First-principles data

We ran PBEsol on HSE06 geometries on the Mg(Zn)–V(Zn) complex in zinc oxide (charge -1, spin 1/2, about Cs symmetry, nucleus: Zn with 4 O at 1.96 to 1.99 Å, 4.81 Å from the atom with the most spin, mean of 2 alike) (remark: the sign means little, as η is near 1) and found that its quadrupole coupling eQVzz/h of ⁶⁷Zn is -2.51 MHz.